| Compound | Space group | System | Method | Result |
|---|---|---|---|---|
| RbYV2O6 | P4/mmm, no. 123 | - | DFT (PBE) | cell parameter a 3.878 Å; lattice constant c 7.605 Å; density 5.404 g/cm³; nearest-neighbor distance averaged over all atoms 2.071 Å |
| YMn3Nb3Ge6 | P6mm, no. 183 | - | AM05 | mean density of states in a window of roughly ±0.4 eV centred on E_F 0.514 states/eV per atom; spin polarization near E_F 11.22 %; largest on-site spin moment 2.080 Bohr magnetons |
| MnCoNi2 | F-43m, no. 216 | - | SevenNet-l3i5 (machine-learned potential) | volume per atom 11 Å3/atom |
| Sc3InN4 | Pm-3m, no. 221 | - | PET-OMAD-S (machine-learned potential) | aggregate compressional wave velocity V_P 8.314 km/s; shear sound speed (polycrystalline) 4.987 km/s; θ_D from the mean sound velocity 727.0 K |
| PdNiGe2 | Pmc21, no. 26 | - | DFT (PBEsol) | volume per atom 14 Å3/atom |
| C11b NbSi2 | I4/mmm, no. 139 | - | DFT-LDA | mean density of states in a window of roughly ±0.2 eV centred on E_F 0.312 states/eV per atom; average v_F 6.791 10⁵ m/s |
| MgSiN2 | Ima2, no. 46 | at the lattice parameters of MgGeN2 | DFT (PBE) | nearest-neighbor distance averaged over all atoms 1.864 Å; average of the 4 shortest interatomic distances from the Si site 1.802 Å |
| PtNi3Ge2Si2 | Pm, no. 6 | +3.6% (100) biaxial strain | AM05 | mean density of states in a window of roughly ±0.2 eV centred on E_F 0.369 states/eV per atom; strain energy per atom 22.71 meV/atom; half-trace of the in-plane stress tensor (compression negative) 6.420 GPa |